[r²SCAN] O at the Σ5 (210)[001] symmetric tilt grain boundary in fcc Ag, most stable site, one solute atom per 0.75 nm²: r_min(O–Ag) measured from the solute = 2.31 Å, atoms-in-molecules (AIM) charge of the O solute atom = -1.03 e, V_Vor(O solute) = 12.8 Å³